Calculated properties

- reaction Ir(C2H4)2(Cp)* → Ir(C2H4)(Cp)* + C2H4* on Ir(111) precovered with 1.9 (Cp) per nm², slab cell with a surface area of 1.61 nm²: optB88-vdW//rev-vdW-DF2 (remark: the same calculation in rev-vdW-DF2 missed its lab check on clean surfaces' barriers; the layer has a lower arrangement that the search missed; the barrier may be too high, as the path starts above the reactants' lowest state) activation barrier from the adsorbed reactant 1.29 eV, energy of the transition state relative to the gas-phase reactant 0.07 eV